Computed values

compound	space group	theory	volume [Å³/atom]
Ga2InAl3As2P4	C2	PET-OMAD-S (machine-learned potential)	21.9
ZrCu2As2	P-3m1	r²SCAN+D3(BJ)+SOC	16.8